Computed values

CaNi2Si (R-3m) was studied in DFT-r2SCAN, where its volume-normalized absorption cross section of a small nanosphere in water (400–700 nm) equals 24 μm²/μm³ and its volume-normalized absorption cross section of a small nanosphere in water (700–1350 nm) equals 5.5 μm²/μm³.
LaRhSb (Pnma) was studied in DFT-r2SCAN, where its volume-normalized absorption cross section of a small nanosphere in water (400–700 nm) equals 13 μm²/μm³ and its volume-normalized absorption cross section of a small nanosphere in water (700–1350 nm) equals 7.1 μm²/μm³.
Within DFT-r2SCAN, Au7GaBi2 (P-4m2) is found to have a volume-normalized absorption cross section of a small nanosphere in water (400–700 nm) of 15 μm²/μm³ and a volume-normalized absorption cross section of a small nanosphere in water (700–1350 nm) of 2.8 μm²/μm³.
Within DFT-r2SCAN, CaCu2Si2 (P4/nmm) is found to have a volume-normalized absorption cross section of a small nanosphere in water (400–700 nm) of 24 μm²/μm³ and a volume-normalized absorption cross section of a small nanosphere in water (700–1350 nm) of 6.2 μm²/μm³.